Simulation summary

ωB97M-V//ωB97X-D3(BJ) gives gaseous TeF3 (name: tellurium trifluoride) a Te 5p component of the MO emptied upon vertical ionization of 74 %, a F 2p component of the MO emptied upon vertical ionization of 24 % and an RMS radius of the orbital vacated by vertical ionization of 1.6 Å. HSE06 on r2SCAN geometries gives an In atom (bonded to 6 O; 2.95 Å from the defect) at interstitial H (charge +1; as a hydroxyl; nearest metals Ga at 2.3 Å, Zn at 2.5 Å, Zn at 2.9 Å, In at 3.0 Å and In at 3.1 Å) in amorphous indium gallium zinc oxide with an atomic ratio of In:Ga:Zn = 2:2:1 (remark: such values missed their lab check, which had only other elements; a learned potential made the glass) a ¹¹⁵In quadrupolar coupling constant C_Q of 185 MHz.